DFT results

| crystal | space group | case | theory | remark | weakest principal silicon-29 hyperfine coupling [MHz] | median-magnitude eigenvalue of A(²⁹Si) [MHz] | ²⁹Si A-tensor eigenvalue of greatest magnitude [MHz] |
|---|---|---|---|---|---|---|---|
| Si2N2O | Cmc21 | Cu on Si's site, charge -1, spin 1, about C1 symmetry, nucleus: Si with 1 O at 1.64 Å and 3 N at 1.69 to 1.74 Å, 3.08 Å from the atom with the most spin | HSE06 | the isotropic part lacks core polarization | -1.49 | -2.24 | -4.71 |
| diamond cubic Si | - | pair made of a single vacancy and tin at a substitutional site, charge 0, spin 1, about D3d symmetry, nucleus: Si with 4 Si at 2.35 to 2.36 Å, 3.89 Å from the atom with the most spin, mean of 12 alike | HSE06 | the ground state is unsure; the isotropic part lacks core polarization | -2.68 | -2.76 | -6.93 |
| β-Si3N4 | P63/m | Ti on Si's site next to a vacancy of N, charge -3, spin 1, on the N site with 3 Si at a mean 1.74 Å, about Cs symmetry, nucleus: Si with 4 N at 1.67 to 1.74 Å, 4.96 Å from the atom with the most spin, mean of 2 alike | HSE06 | the ground state is unsure; the isotropic part lacks core polarization | -7.07 | -7.18 | -8.65 |
| beta-SiC | - | chlorine on the carbon site, 3C polytype, charge +2, spin 1/2, about Td symmetry, nucleus: Si with 3 C at 1.82 Å and 1 Cl at 2.31 Å, with the most spin, mean of 4 alike | HSE06 | the cell is far too small for this state; the isotropic part lacks core polarization | -6.93 | -6.93 | -27.7 |
| α-quartz SiO2 | P3221 | pair made of a native oxygen interstitial and a native oxygen interstitial, charge +1, spin 1/2, about C2 symmetry, nucleus: Si with 4 O at 1.59 to 1.64 Å, 2.82 Å from the atom with the most spin, mean of 2 alike | HSE06 | the isotropic part lacks core polarization | -0.62 | -0.69 | -2.54 |
| zinc-blende SiGe | F-43m | vacancy of Ge, an ordered alloy, charge -1, spin 1/2, about Cs symmetry, nucleus: Si with 3 Ge at 2.42 to 2.46 Å, with the most spin | HSE06 | a lower, rearranged state exists; the state is in doubt; the ground state is unsure; the isotropic part lacks core polarization | -361 | -365 | -442 |